First-principles data

crystal; space group; system; method; result
bismuth antimonide; #160; (11-20) facet, 13.3 Å thick; DFT-PBEsol; CBM depth below vacuum 4.25 eV
PtPdGeSi; #26; (1 1 0) facet, 9.3 Å thick; DFT-r2SCAN; work function Φ 4.89 eV
vacancy-ordered double perovskite rubidium hexachloroplatinate(IV); #225; -; DFT-r2SCAN; theoretical bandgap 2.14 eV
In2GaP2As; Imm2; (100) surface, 4.2 Å film; DFT (LDA); theoretical bandgap 1.77 eV